First-principles data

| Formula | Space group | Method | Result |
|---|---|---|---|
| Rb2CeSm2Se6 | C2/m | r2SCAN+rVV10 shifted to the HSE06 gap | index of refraction at 589 nm for light polarized perpendicular to the ab-plane 2.28; refractive index for 589 nm light polarised parallel to the a-axis 2.74; nb(589 nm) 2.75 |
| NiPtF6 | R-3 | r2SCAN+U shifted to the HSE06 gap | n(E ⊥ c) at 589 nm 1.78; real part of the refractive index for E ∥ c at 589 nm 1.80 |
| C5H7N2O3PZn | P21/c | r2SCAN+rVV10 shifted to the HSE06 gap | principal index of refraction at λ = 589 nm with vibration direction 34° from c 1.65; nb(589 nm) 1.76; refractive index at 589 nm in a direction 56° from the a axis 1.95 |
| SnGe2As3 | C2/m | r2SCAN+rVV10 shifted to the HSE06 gap | refractive index at 589 nm in a direction 7° from the a axis 4.15; nb(589 nm) 4.40; n(589 nm) nearly ⊥ ab 4.70 |
| Sr2LaCu2GaO7 | Ima2 | r2SCAN shifted to the HSE06 gap | refractive index for 589 nm light polarised parallel to the a-axis 1.98; nb(589 nm) 2.43; real part of the refractive index for E ∥ c at 589 nm 2.40 |
| ordered Cd0.75Zn0.25Te | I-42m | r2SCAN shifted to the HSE06 gap with spin–orbit coupling | n(E ⊥ c) at 589 nm 3.02; real part of the refractive index for E ∥ c at 589 nm 3.04 |
| NaLaCl4 | C2/c | r2SCAN+rVV10 shifted to the HSE06 gap | principal index of refraction at λ = 589 nm with vibration direction 8° from c 1.75; principal refractive index at 589 nm (axis close to the bc-plane normal) 1.78; nb(589 nm) 1.79 |
| CsLaSnBr6 | P312 | r2SCAN+rVV10 shifted to the HSE06 gap | n(E ⊥ c) at 589 nm 1.93; real part of the refractive index for E ∥ c at 589 nm 1.88 |